Calculated properties

PBEsol run on PtIr3Y2Si4 in C222, No. 21, As_Si center (site 3 of 3), on 1 of 12 sublattice sites finished: substitution energy = 0.9 eV
r²SCAN+SOC run on Ti2Pt2S3Se5 in Pm, Cl substituting for S (site 3 of 3), 16.7% Cl finished: density of states within about 0.4 eV of the Fermi level = 0.365 states/eV per atom
r2SCAN run on PdNb2S6 in C2/m finished: density of states within about 0.4 eV of the Fermi level = 0.138 states/eV per atom
vdW-DF2 run on Ni3Pd in R-3m, No. 166, (11-20)-oriented surface, 3.9 Å thin film (remark: doubtful: it includes the strain energy of another functional's geometry) finished: surface energy = 1.3 J/m2
LDA run on Cu4ZrLi in F-43m, No. 216 finished: density of states within about 0.4 eV of the Fermi level = 0.543 states/eV per atom
TM run on LaYO3 (lanthanum yttriate) in P-6m2, No. 187 finished: calculated band gap = 1.7 eV
SOGGA run on chalcopyrite ZnSnAs2 in I-42d, Ta substituting for Zn, 10% Ta (remark: doubtful: the moment doesn't fit the electron count, so bands are partly filled on this k-mesh) finished: net spin moment of the cell = 1.125 μB, largest spin moment on one atom = 0.485 μB
PBEsol run on In2CuAsS2 in I-4m2, No. 119, Cl_S center, on 1 of 10 sublattice sites finished: substitution energy = 0.4 eV
LDA run on ZnLiKTe2 in C2/m, No. 12, (100)-oriented surface, 6.0 Å thin film finished: ionization energy = 3.8 eV
PBEsol+U run on alpha-uranic oxide in P-3m1, No. 164, (10-10)-oriented surface, 9.8 Å thin film finished: electron affinity = 5.3 eV
PBEsol run on Al3Ag5, (100) thin film, approximately 9 Å in thickness, {103}-oriented in the parent tetragonal frame, palladium in place of the outermost silver (remark: doubtful) finished: density of states within about 0.2 eV of the Fermi level = 0.380 states/eV per atom
HSE06 run on CdZnO2 in I-42d finished: calculated widest gap near the Fermi level = 1.451 eV, calculated gap between filled and empty levels = 1.451 eV
BEEF-vdW run on Al3Pd7 in P-1, No. 2, In_Al center (10-fold site), on 1 of 9 sublattice sites finished: density of states within about 0.4 eV of the Fermi level = 0.311 states/eV per atom
WC run on Cu5Ni4Co in C2/m, No. 12, (100)-oriented surface, 18.6 Å thin film finished: density of states within about 0.2 eV of the Fermi level = 1.030 states/eV per atom, spin polarisation near the Fermi level = -65.13 %, largest spin moment on one atom = 1.724 μB
PBEsol run on Ni2PdCo2 in R-3m, No. 166, (10-11)-oriented surface, 8.8 Å thin film finished: density of states within about 0.2 eV of the Fermi level = 1.329 states/eV per atom, spin polarisation near the Fermi level = -70.07 %, largest spin moment on one atom = 1.906 μB
PBEsol run on Al4CuPdY2 in Amm2, No. 38 finished: lowest optical phonon at the zone centre (negative if imaginary) = 108.8 cm⁻¹
r2SCAN run on ZnHg2Cd5S8 in P1, No. 1, Hg_Cd (q = 0) center (site 3 of 5), 32-atom cell, μi = μi(pure element) finished: defect formation energy = 1.2 eV
optB86b-vdW run on Ba2ScSbO6 in Fm-3m, Sn substituting for Sb, 1 in 4 (remark: doubtful: it includes the strain energy of another functional's geometry) finished: substitution energy = 1.3 eV
LDA run on CrMoP4 in Cm, No. 8 finished: density of states within about 0.4 eV of the Fermi level = 0.342 states/eV per atom
Stillinger-Weber (force field) run on Cd4HgSe5 in R3m (remark: without LO-TO splitting) finished: top optical phonon = 258 cm-1
PBEsol run on YSiTe3, Si_Te (q = 0) center in a sheet, 40-atom supercell finished: net spin moment of the cell = 2 μB, largest spin moment on one atom = 0.494 μB
r²SCAN+SOC run on Al4PtRh3 in P4/mmm, No. 123, (110)-oriented surface, 10.4 Å thin film finished: work function = 4.8 eV
HSE06 run on ZnHf5 in P4/mmm, No. 123 finished: density of states within about 0.2 eV of the Fermi level = 0.820 states/eV per atom
PBEsol run on GaNb in I41/amd, No. 141, (110)-oriented surface, 7.7 Å thin film finished: work function = 4.6 eV